Simulation summary

When the (-313) face of K3Pb5ThF17 [P1, no. 1] is calculated with DFT (r2SCAN), the specific surface energy is 0.36 J/m². When Li2In3Ge3 [I-4m2, no. 119] is calculated with DFT (PBEsol), the ΔH_f is -0.14 eV per atom. When LaNi12 [I4/mmm, no. 139] is calculated with DFT (r2SCAN), the shear modulus μ is 67 GPa and the Young modulus is 176 GPa. We ran DFT (r2SCAN) on NaPd3B2 [P6/mmm] and found that its K_0 is 158 GPa. We ran DFT (r2SCAN) on K3Ba2P [R-3m, no. 166] and found that its theoretical density is 1.88 g/cc, its energy above the lowest-energy combination of other phases is 2 meV/atom, its cohesive energy (E_coh) is 2.19 eV per atom and its N(E_F) is 0.58 per eV per atom. When Y4Se3S [Cmmm, no. 65] is calculated with DFT (r2SCAN), the r2SCAN pairing gap variation over the Fermi surface, with spin-orbit correction if any is 76 %, the r2SCAN London penetration depth λ_L in the clean limit, including any SOC correction is 65 nm, the r2SCAN superconducting coherence length in the clean limit, including any spin-orbit correction is 537 nm, the λ_ep⟨(ħω)²⟩ in r²SCAN, including any correction for spin–orbit coupling is 123 meV² and the logarithmic average phonon frequency ω_log in r2SCAN, including any spin-orbit correction is 12.9 meV. When the (111) face of BC8 elemental silicon is calculated with DFT (r2SCAN), the electron work function is 4.75 eV. Measurements on Si (phase not stated) find a work function of 4.85 eV (single crystal, (111) face, cleaved surface, high-resistivity p-type, photoemission threshold). When GeSe2S8O18F6 [P-1, no. 2] is calculated with r2SCAN+D4, the V/N is 15.5 Å3/atom. We ran r2SCAN+U on Li2CrO3 [Fddd, no. 70] and found that its V/N is 8.1 Å3/atom. When CaLaCu2O4 [I4/mmm, no. 139] is calculated with r2SCAN, for the best-conducting or the mean polarisation, the ħω at interband Im ε = 1 (best-conducting or mean polarization) is 2.12 eV and the lowest plasmon energy for the most conductive or the average polarisation is 1.80 eV. We ran hybrid DFT (HSE06) on Cs28HgZn7P14 [R3] and found that its calculated band gap is 1.47 eV. When the (201) surface of InZrF5 [Cmce] is calculated with DFT (r2SCAN), the specific surface energy is 0.26 J/m². When Li4Bi2O [I4/mmm] is calculated with DFT (r2SCAN), the width of the transparency window above the lowest plasmon is 0.00 eV, the width of the energy window where the principal components of Re ε differ in sign is 2.34 eV, the chroma C* is 5, the L* colour parameter is 89, the a* is -3 and the color coordinate b* is 5. When tungsten(IV) oxide [Pbcn, no. 60] is calculated with r2SCAN+rVV10, the K_0 is 293 GPa. We ran DFT (r2SCAN) on W5O14 [Cmmm, no. 65] and found that its ΔH_f is -2.29 eV per atom. When Rh2As [Fm-3m] is calculated with r2SCAN, harmonic, the min. optical phonon freq. at Γ (DFT-r2SCAN, neg. if imag.) is 220 1/cm, the largest vibrational wavenumber at the Brillouin-zone centre (r2SCAN, LO shift omitted) is 243 1/cm, the lowest cell-doubling phonon frequency (r2SCAN, negative if imaginary) is 115 1/cm, the r2SCAN most negative phonon frequency (0 if no imaginary modes) is 0 1/cm, the highest phonon frequency calculated with r2SCAN is 268 1/cm and the average phonon frequency ⟨ω⟩ calculated with r2SCAN is 183 1/cm. When PtAuGa4 [P4/mmm, no. 123] is calculated with DFT (r2SCAN), the V/N is 18.1 Å3/atom. When Na3LiBe2F8 [P21/c, no. 14] is calculated with DFT (r2SCAN), the shear modulus μ is 19 GPa and the Young modulus is 50 GPa. We ran Boltzmann equation in PET-MAD, on a structure that the potential relaxed and DFT didn't, with Cu's mass set to 6.9 on CuBe2GaTe4 [I-42m, no. 121] (temperature: 300, mass of: Cu, mass: 6.9) and found that its off-diagonal share of the phonon thermal conductivity at 300 K (BTE, machine-learned force field, mass of one atomic species changed) is 0.38 %, its 4ph share of the total scattering rate of heat-carrying phonons at 300 K (phonon BTE with an ML potential, mass substitution on one element) is 11.1 %, its Λ_50 at 300 K (phonon BTE, MLIP, mass of one element changed) is 186.8 nm, its a-axis lattice thermal conductivity at 300 K (BTE, machine-learned potential, atomic mass of one element modified) is 25.12 W m⁻¹ K⁻¹, its κ_ph,b (300 K, BTE with an ML potential, modified mass for one atomic species) is 25.12 W m⁻¹ K⁻¹ and its c-axis lattice thermal conductivity κ_l at T = 300 K from Boltzmann transport with a machine-learning force field (MLFF) and a modified mass for one atomic species is 23.77 W m⁻¹ K⁻¹. We ran DFT (r2SCAN) on Ni2Be2Si [P3m1, no. 156] and found that its ρ_ph(300 K) along the best-conducting direction (r2SCAN) is 9.93 uOhm cm, its r2SCAN electrical resistivity anisotropy ratio (max/min) is 1.00, its ρ_ph(77 K) from Ziman's formula with r2SCAN is 1.07 uOhm cm, its temperature coefficient of the phonon-limited resistivity at 300 K is 0.406 % per K, its electron transport lifetime τ_tr at 300 K (Drude model, r2SCAN) is 11.7 fs and its r2SCAN plasma frequency is 6.47 eV. When ZrNBr [R-3m] is calculated with DFT (r2SCAN), the K_0 is 37 GPa. When ZnNiO3 [R-3, no. 148] is calculated with r2SCAN+U, the net magnetic moment μ is 0.00 μ_B/atom. When the (10-11) face of Ti5Pt3 [P63/mcm, no. 193] is calculated with DFT (r2SCAN), the specific surface energy is 2.11 J/m². When PbIn4Te3 [I4/mcm, no. 140] is calculated with r2SCAN+rVV10, the shear modulus μ is 16 GPa and the Young modulus is 42 GPa.